DFT results

The Y_Al-V_Al associate in wurtzite aluminum nitride (charge -2, spin 1/2, about Cs symmetry, nucleus: N with 3 Al at 1.81 to 2.06 Å and 1 Y at 2.17 Å, 2.91 Å from the atom with the most spin) was studied in hybrid DFT (HSE06), where its nitrogen-14 hyperfine interaction tensor eigenvalue closest to zero equals 3.95 MHz, its ¹⁴N principal hyperfine coupling constant (middle by magnitude) equals 4.03 MHz, its largest-magnitude principal value of the ¹⁴N hyperfine tensor equals 11.4 MHz and its core-polarization contribution to the ¹⁴N isotropic hyperfine coupling constant equals -2.27 MHz.
Interstitial Au in wurtzite GaN (space group P63mc) (charge 0, spin 1/2, about C1 symmetry, nucleus: N with 4 Ga at 1.90 to 1.96 Å, 1.9 Å from the atom with the most spin) was studied in hybrid DFT (HSE06), where its nitrogen-14 hyperfine interaction tensor eigenvalue closest to zero equals 22.9 MHz, its ¹⁴N principal hyperfine coupling constant (middle by magnitude) equals 23.1 MHz, its largest-magnitude principal value of the ¹⁴N hyperfine tensor equals 33.5 MHz and its core-polarization contribution to the ¹⁴N isotropic hyperfine coupling constant equals -3.02 MHz.